* lithium iron sulfide (Li₃Fe₅S₈) (P-4), element: Fe: r2SCAN+U+V (U and V by linear response) largest atomic magnetic moment from r²SCAN+U+V 3.78 μB
* silver iron chloride (AgFeCl₃) (Cc), element: Fe: r2SCAN+U+V (U and V by linear response) largest atomic magnetic moment from r²SCAN+U+V 3.63 μB
* elpasolite-type K2LiFeF6 (Fm-3m), element: Fe: r2SCAN+U+V (U and V by linear response) largest atomic magnetic moment from r²SCAN+U+V 4.03 μB
* KCoO2 (I-42d), element: Co: r2SCAN+U+V (U and V by linear response) largest atomic magnetic moment from r²SCAN+U+V 2.85 μB
* lithium magnesium vanadium fluoride (Li₂Mg₂V₃F₁₂) (P-31m), element: V: r2SCAN+U+V (U and V by linear response) largest atomic magnetic moment from r²SCAN+U+V 2.32 μB
* potassium magnesium chromium fluoride (K₂MgCrF₆) (P4/mmm), element: Cr: r2SCAN+U+V (U and V by linear response) largest atomic magnetic moment from r²SCAN+U+V 3.18 μB
* NiF₃ (nickel(III) fluoride) (R-3), element: Ni: r2SCAN+U+V (U and V by linear response) largest atomic magnetic moment from r²SCAN+U+V 1.76 μB
* NiMnS2 (P63mc), element: Ni: r2SCAN+U+V (U and V by linear response) largest atomic magnetic moment from r²SCAN+U+V 4.45 μB
* lithium iron vanadium oxide (Li₃Fe₂V₃O₈) (P-1): r2SCAN+U+V (U and V by linear response) largest atomic magnetic moment from r²SCAN+U+V 3.45 μB
* Li₂MnOSe (I4/mmm), element: Mn: r2SCAN+U+V (U and V by linear response) largest atomic magnetic moment from r²SCAN+U+V 4.06 μB
* LiCr2F6 (P1), element: Cr: r2SCAN+U+V (U and V by linear response) largest atomic magnetic moment from r²SCAN+U+V 3.19 μB
* rubidium manganese iodide (RbMnI₃) (Imma), element: Mn: r2SCAN+U+V (U and V by linear response) largest atomic magnetic moment from r²SCAN+U+V 4.68 μB